Calculations on thallium bismuth telluride (space group R3m) with PBEsol (remark: without LO-TO splitting) yield a highest Γ-point phonon frequency of 117 cm⁻¹.

With PET-OMAD-S (machine-learned potential), we obtain for Ga2AlP2As (space group Imm2) (biaxially strained by +1% in the (010) plane) a strain energy of 2.030 meV/atom and a mean in-plane stress σ_∥ (positive = tensile) of 1.524 GPa.

Calculations on mercuric telluride (space group F-43m) (under 2 GPa) with PBEsol yield a longitudinal sound velocity v_l (polycrystalline) of 2.915 km s⁻¹, an isotropic aggregate V_S of 1.278 km s⁻¹ and a Debye temperature from elastic constants of 133.7 K. Experimentally, HgTe (F-43m) at ambient pressure has a longitudinal speed of sound of 2.76 km/s (298 K). Experimentally, HgTe (cubic, F-43m) at ambient pressure has a Debye temperature of 143 K.

With r²SCAN, we obtain for Cs2Rb2Li2BiSb (space group Pm) (remark: doubtful) a directionally averaged hole effective mass (harmonic mean) of 1.929 m_e.

Calculations on bcc niobium metal (under uniaxial strain of +1.5% in the [001] direction) with GFN1-xTB (tight binding) yield a strain energy of 1.362 meV/atom and an axial stress under uniaxial loading (tensile positive) of 1.265 GPa.

Calculations on ReAlSi (space group P4/nmm) with r²SCAN (remark: without LO-TO splitting) yield a highest Γ-point phonon frequency of 486 cm⁻¹.

With LDA, we obtain for LiRhSe2 (space group R-3m) a minimum optical phonon frequency ω_min at the Γ point (imaginary modes negative) of 165.6 cm⁻¹.

Calculations on Cs3CuF6 (space group P-1) (at 4 GPa) with PBEsol+DMFT yield a highest long-lived on-site d-electron moment in the paramagnetic (PM) phase of 1.796 μB and a highest instantaneous on-site magnetic moment of the d electrons of 1.844 μB.

Calculations on PtAuSn4 (space group P4/mmm) with r²SCAN+SOC yield a V/N of 23.9 A^3/atom.

With SevenNet-0 (machine-learned potential), we obtain for CaZn2SnSi (space group I-4m2) a minimum optical phonon frequency ω_min at the Γ point (imaginary modes negative) of 48.93 cm⁻¹.

Calculations on hcp barium metal (starting from the Cmcm structure) with HSEsol (remark: doubtful: it includes the strain energy of another functional's geometry) yield a total energy with respect to the body-centered cubic phase of 9.03 meV/atom.

Calculations on Ti4Al (space group I4/m) with HISS yield a N(E) within ~0.2 eV of E_F of 0.854 states/eV per atom.